{"compound": "Cr4Fe8Al3Ga", "space_group": "P-43m", "method": "DFT-PBEsol", "remark": "doubtful", "volume [A^3/atom]": 11.6}
{"compound": "tetragonal LaLi₄O₈Sb₃", "space_group": "I4mm", "method": "DFT-PBEsol", "volume [A^3/atom]": 13.3}
{"compound": "monoclinic Al₂Ga₆N₅P₃", "space_group": "Cm", "system": "neutral Cuᵢ, simulation box of 32 atoms", "method": "DFT-r2SCAN", "electronic DOS in a window of about ±0.4 eV centered on the Fermi energy [states/eV per atom]": 0.081}
{"compound": "cubic F₃FrMn", "space_group": "Pm3̄m", "system": "neutral V_Fr, simulation box of 30 atoms", "method": "TASK", "remark": "doubtful", "total magnetization of the cell [μB]": 0.024, "largest atomic spin magnetic moment [μB]": 4.702}